Crystal	Symmetry	System	Method	Result	experimental value
rhombohedral V₃Re₃FeSi	R3m, #160	-	r²SCAN	formation enthalpy -0.35 eV per atom	-
cubic TiFeCoGa	F4̄3m, #216	-	PBE	formation enthalpy -0.47 eV per atom	-
tetragonal LaPdAuIn₂	P4/nmm, #129	-	PBE	calculated band gap 0.00 eV	-
β-NaFeO2-type LiInSe₂	-	-	r2SCAN+rVV10	density 4.48 g/cc; signed distance to the hull of all other phases (positive above) -54 meV per atom; E_coh 3.44 eV per atom	density 4.47 g/cm³ (orthorhombic)
tetragonal NiPd	P4/nmm, #129	u: 4.0, double counting: fixed, kelvin: 600	PBEsol+DMFT at 600 K with U = 4 eV and a fixed double counting, paramagnetic	DMFT-calculated electronic gap of the paramagnet 0.0 eV; mass enhancement m*/m from DFT+DMFT 1.5; DMFT-calculated electronic heat capacity coefficient per f.u. 25.1 mJ/(mol K²); largest long-time local moment (z component, paramagnetic DMFT) 0.4 Bohr magnetons; largest single-axis instantaneous local moment from dynamical mean-field theory 1.09 Bohr magnetons	-
hexagonal CsCuCl₃	P6₃, #173	-	r2SCAN+rVV10	largest atomic magnetic moment 0.54 Bohr magnetons; net magnetization 0.00 T; energetic preference for ferromagnetism over the lowest-lying alternative ordering -13 meV per magnetic atom	CsCuCl3 (hexagonal, P6122): ordered moment 0.58 μB (for Cu, 4.2 K)
TiIrSi	Pnma	-	r²SCAN	modulus of elasticity in shear 112 GPa; E-modulus 288 GPa	-
orthorhombic Lu(OH)F₂	Pnma, #62	-	HSE06	calculated direct band gap 7.55 eV	-
CoPd2Cl6	C2/m	-	r2SCAN+U	largest atomic magnetic moment 2.68 Bohr magnetons; net magnetization 0.00 T; energetic preference for ferromagnetism over the lowest-lying alternative ordering -3 meV per magnetic atom	-
orthorhombic YTeCl	Pmmn, #59	-	an optimally tuned hybrid (PBE-based)	tuned short-range exact-exchange mixing parameter 34.9 %; WF spread Ω for the orbital used to tune the hybrid 3.19 Å²	-
Bi2B3O6(PO4)	C2	-	r²SCAN	first-stage gravimetric O₂ release capacity 3.7 %	-
PuNi3-type ThFe₃	R3̄m, #166	-	r²SCAN	density 10.13 g/cc; signed distance to the hull of all other phases (positive above) 54 meV per atom; E_coh 4.93 eV per atom; Fermi-level density of states 0.91 per eV per atom	-
orthorhombic Fe₂O₃	Ima2, #46	-	r2SCAN+U	largest atomic magnetic moment 4.00 Bohr magnetons; net magnetization 0.26 T; energetic preference for ferromagnetism over the lowest-lying alternative ordering -244 meV per magnetic atom	Fe2O3 (maghemite (gamma)): saturation magnetisation 0.478 T; Fe2O3 (α, R-3c): ordered moment 4.9 μB (for Fe, 4.2 K)
tetragonal MnNi₃Be₄	I4/mmm, #139	-	PBEsol	density 6.27 g/cc; Fermi-level density of states 0.44 per eV per atom	-
tetragonal Li₂Mn₅Al₅	P4/mmm, #123	-	r²SCAN	modulus of elasticity in shear 54 GPa; E-modulus 128 GPa	-
trigonal Ga₃Te₃I₂Br	P31m, #157	-	r2SCAN+rVV10	net magnetization 0.00 Bohr magnetons per atom	-
monoclinic Nb₇O₁₄I₈	C2/m, #12	no spin	r2SCAN+rVV10	calculated band gap 0.70 eV	-
rhombohedral Y₂TaReN₆	R3, #146	-	HSE06	calculated direct band gap 2.30 eV	-
cubic Rb₂KAlF₆	Fm3̄m, #225	-	HSE06	net magnetization 0.00 Bohr magnetons per atom	-
monoclinic MgBe₃Si₄N₈	P2₁, #4	-	evGW0	calculated band gap 7.67 eV	-
monoclinic ordered Ba₀.₂₅Ca₀.₇₅B₄O₇	Pm, #6	-	r²SCAN	net magnetization 0.00 Bohr magnetons per atom	-
monoclinic Mg₃Ni₂Al₂O₈	C2/m, #12	-	r2SCAN+U	calculated band gap 3.61 eV	-
orthorhombic YGe₃	Cmcm, #63	-	r²SCAN	formation enthalpy -0.47 eV per atom	-
orthorhombic BaYCuTe₃	Cmcm, #63	-	DD-r2SCANH with spin-orbit coupling	smallest vertical gap relative to the band gap Eg, both from DD-r2SCANH 0.35 eV	-
orthorhombic FeOCl	Pca2₁, #29	-	r2SCAN+rVV10	density 2.99 g/cc; signed distance to the hull of all other phases (positive above) 80 meV per atom; E_coh 4.42 eV per atom	FeOCl (Pmmn): density 3.606 g/cm³ (single crystal, X-ray density)
LiCo2O4	Imma	-	r2SCAN+U	formation enthalpy -1.40 eV per atom	-
rhombohedral Na₂TiTeO₆	R3̄, #148	-	r2SCANh	net magnetization 0.00 Bohr magnetons per atom	-
KHg5Cl11	C2/m	-	r2SCAN+D3	formation enthalpy -1.02 eV per atom	-
Na2PdH4	I4/mmm	-	PBE0	calculated band gap 4.19 eV	-
tetragonal V₂CN	P4/mmm, #123	-	r²SCAN	formation enthalpy -0.86 eV per atom	-
monoclinic ZnIn₂S₄	Pc, #7	-	r2SCAN+rVV10	density 4.23 g/cc; signed distance to the hull of all other phases (positive above) 33 meV per atom; E_coh 3.56 eV per atom	ZnIn2S4 (layered hexagonal): density 4.38 g/cm³
orthorhombic CsBF₄	Pnma, #62	-	r2SCAN0	calculated band gap 11.33 eV	-